Computed values

We ran r2SCAN+rVV10 on CeNiSb2 (#129) and found that its contribution of {001} to the surface area of the equilibrium crystal shape (ECS) is 2 %. When GdNi2P2 (I4/mmm) is calculated with DFT-r2SCAN, the contribution of {001} to the surface area of the equilibrium crystal shape (ECS) is 0.0 %.